DFT results

1. titanium aluminide (001) (P4/mmm) grown on Ge2As2Te5(0001) (P-3m1): r2SCAN+rVV10 shortest distance across 2.65 Å, interface dipole 0.291 eV
2. scandium trialuminide (100) (Pm-3m) grown on Ba2ZrO4(001) (I4/mmm): r2SCAN+rVV10 shortest distance across 2.18 Å, interface dipole 3.54 eV
3. Pm-3m TmAu(110) on P4mm PbTiO3(210), fit 3: r2SCAN+rVV10 shortest distance across 2.05 Å, interface dipole -0.0334 eV
4. Ba2Nb5O9(001) (P4/mmm) grown on 6H silicon carbide (10-10): r2SCAN+rVV10 shortest distance across 1.68 Å, interface dipole -1.74 eV
5. tin(100) (I4_1/amd) grown on aluminum arsenide (110) (F-43m): r2SCAN+rVV10 shortest distance across 2.65 Å, interface dipole -0.593 eV
6. Fm-3m LaH2(110) on Fd-3m MgAl2O4(110): r2SCAN+rVV10 shortest distance across 1.74 Å, interface dipole -0.973 eV
7. HfRu(110) (Pm-3m) grown on barium titanate (110) (P4mm): r2SCAN+rVV10 shortest distance across 2.08 Å, interface dipole 0.756 eV
8. titanium trialuminide (001) (I4/mmm) grown on barium orthostannate (001) (I4/mmm): r2SCAN+rVV10 shortest distance across 1.83 Å, interface dipole 3.44 eV
9. PtIn2(111) (Fm-3m) grown on aluminum antimonide (111)B (F-43m), coincidence cell 2: r2SCAN+rVV10 shortest distance across 2.56 Å, interface dipole -1.31 eV
10. Cmcm ZrSi2(001) on R3c LiNbO3(11-20): r2SCAN+rVV10 shortest distance across 1.70 Å
11. LaRu2(111) (Fd-3m) grown on Ga4GeO8(20-1) (C2/m): r2SCAN+rVV10 shortest distance across 2.23 Å, interface dipole -3.26 eV
12. indium monotelluride (100) (Fm-3m) grown on barium orthotitanate (001) (P2_1/c), coincidence cell 2: r2SCAN+rVV10 shortest distance across 2.09 Å, interface dipole 1.70 eV